Simulation summary

Compound, Theory, Shortest distance to an Se atom at the transition state of the lowest-barrier hop [angstrom], Vertical distance above the clean surface's outermost atom at the saddle of the minimum-barrier hop [angstrom], Bader charge in the transition state (TS) of the easiest hop [e], Magnitude of the adatom's Hirshfeld spin moment at the transition state of the lowest-barrier hop [μB]
"atomic Bi on a single PtSe2 sheet (1T polytype, isolated adatom)", r2SCAN+rVV10, 3.06, 2.60, 0.23, 2.18
single Os adatom on 1L-WSe2, r2SCAN+rVV10, 2.58, 1.93, 0.09, 3.29